| formula | space group | system | method | distance from the C atom to its nearest neighbour, Sb (charge +1) [Å] | displacement of the C atom from the lattice site (charge +1) [Å] |
|---|---|---|---|---|---|
| tetragonal ordered Ga0.5Al0.5Sb | #115 | C_{Ga}, ordered alloy | HSE06 | 2.29 | 0.02 |